Simulation summary

AmCl<sub>3</sub> (americium chloride) (P6<sub>3</sub>/m) by DFT (r2SCAN) → N<sub>V</sub> (300 K) 7.9e+19 cm⁻³, splitting between the top valence band and the next same-spin band 0.05 eV, energy distance to the opposite-spin VBM 0.91 eV
NaCuMgSe<sub>2</sub> (sodium copper magnesium selenide) (P2/c) by DFT (r2SCAN) → effective electron mass in the b direction 0.33 m_0, electron effective mass at 3° from the normal to the bc plane 0.35 m_0, electron effective mass in a direction tilted 3 degrees from the c axis 0.42 m_0